Simulation summary

cristobalite-type BAsO4 (I-4), -1.2% biaxial strain in the (110) plane by r2SCAN meta-GGA => a-axis length 4.487 angstrom, unit cell dimension c 6.742 angstrom, ρ 3.664 g/cm3, mean nearest-neighbour (NN) spacing 1.506 angstrom, shortest bond length from O to its first coordination sphere 1.469 angstrom, maximum distance from O to its first-shell neighbors 1.469 angstrom; vs experiment: unstrained BAsO4 (tetragonal, I-4): a = 4.459, c = 6.796 Å, density = 3.64 g/cm³ (298 K)
Ni6Ga4MgAl (I4/mmm) by rMS-RPBEl (remark: doubtful: it includes the strain energy of another functional's geometry) => E_form -0.42 eV per atom
CsSiS3 (P-1, No. 2), uniaxial strain ∥ [100]: -1.5% by r2SCAN0 => calculated direct gap Eg,dir 4.349 eV
SnPbSi (Imm2, No. 44) by DFT-LDA => bulk elastic modulus 51 GPa